Within r²SCAN+rVV10, Ta2Re [I4/mmm, No. 139] is found to have a density of states within about 0.2 eV of the Fermi level of 0.331 states/eV per atom and a mean Fermi velocity of 7.730 10⁵ m/s.

Within HSE06+BSE, Pb3AsO4F3 [P1, No. 1] is found to have a binding energy of the lowest direct exciton of 0.868 eV, an energy of the lowest bright exciton of 4.140 eV and a refractive index at 589 nm with excitons of 2.096.

Within r2SCAN, ZnAc2O4 [I4/mmm] (+1% biaxial strain in the (001) plane) is found to have a hole mass (harmonic mean over directions) of 0.711 m_e, an energy relative to the unstrained cell of 2.088 meV/atom and a mean in-plane stress, positive in tension of 2.325 GPa.

Within sX-LDA, SbSeO [I4/mmm] is found to have a theoretical smallest direct gap of 0.403 eV.